First-principles data

Cd3HgSe4 (Pm-3m) | mBEEF (remark: doubtful: the cell and its end members may not have kept one structure) | ΔH_mix relative to CdSe (Fm-3m) and HgSe (Fm-3m): 0.967 meV per atom
CdHg3Se4 (Pm-3m) | r2SCAN (remark: doubtful: the cell and its end members may not have kept one structure) | ΔH_mix relative to CdSe (Fm-3m) and HgSe (Fm-3m): 4.761 meV per atom